crystal  case  theory  remark  O 1s binding energy relative to the average for oxygen in the defect-free film [eV]
reduced-density amorphous InGaZnO$_{4}$ (ρ = 5.24 g cm⁻³)  O atom (of a hydroxyl; neighbours Zn at 2.05 Å (which has 4 O), In at 2.16 Å (5 O); H at 0.962 Å; 0.96 Å from the defect) at interstitial H (charge -1; as a hydroxyl; nearest metals Zn at 2.7 Å, In at 2.8 Å, Ga at 2.8 Å, In at 3.0 Å and Zn at 3.1 Å)  LAK ΔSCF on r2SCAN geometries  a learned potential made the glass; metals trap two of the electrons, and in HSE06 such forms are almost never as stable as charge +1; includes a lasting rearrangement of the glass; without the cell's charged background, about 0.2 eV higher per unit of positive charge  1.34